Simulation summary

Calculations on Cu2GeMgTe4 (#42) with HSEsol yield a theoretical electronic band gap of 0.8 eV.

With DFT-r2SCAN, we obtain for Ga2AlPAs2 (P3m1) (at 3 GPa) a theoretical electronic band gap of 1.6 eV.

Calculations on As2In5P2Sb (#5) with M11 yield a theoretical electronic band gap of 4.3 eV.

Calculations on Al3As2N (#156) (at the lattice parameters of Ga3NAs2) with LAK yield a theoretical electronic band gap of 0.0 eV.